DFT results

DFT (LDA) predicts that WHfS2Te2 (space group P-6m2) (+1% biaxial strain in the (0001) plane) has a theoretical band gap of 0.00 eV.
PBE0@PBE predicts that Si3Ge3N8 (space group Pm, monoclinic) (+1.2% equibiaxial strain in (001)) has a theoretical band gap of 5.12 eV.
DFT (PBEsol) predicts that Cu2HgHfS4 (space group I-42m, tetragonal) has a theoretical band gap of 0.62 eV.
When Si0.5Ge0.5 (alloy, amorphous) is measured, the optical gap is 1.45 eV (film, hydrogenated a-Si,Ge:H, about 50 at.% Ge, glow discharge, Tauc plot). PBE0@PBE predicts that 2H-SiGe has a theoretical band gap of 1.57 eV.
HSE06@PBE gives Sn6O5Se (space group Amm2, orthorhombic) a theoretical band gap of 0.70 eV.
RPBE+SOC gives a sheet of AsNbS4 a theoretical band gap of 0.00 eV.
GFN1-xTB (tight binding) gives GeSi2N4 (space group Pm, monoclinic) (10 GPa) a theoretical band gap of 4.00 eV.
RPBE predicts that La2Pd2ZnSn (space group Pc, monoclinic) (+1.2% equibiaxial strain in (100)) has a theoretical band gap of 0.00 eV.
DFT (LDA) predicts that Fe3Ni3Si2 (space group Pmmm) (+2% biaxial strain in the (100) plane, other dimensions held) has a theoretical band gap of 0.00 eV.
DFT (PBEsol) gives SiGe2C (space group P-4m2, tetragonal) a theoretical band gap of 0.00 eV.
DFT (r2SCAN) predicts that Zn2As2O7 (space group C2/m, monoclinic) has a theoretical band gap of 2.55 eV.
DFT (PBE) gives an atomically thin sheet of In2TeSe (biaxially strained in plane by -1%) a theoretical band gap of 1.12 eV.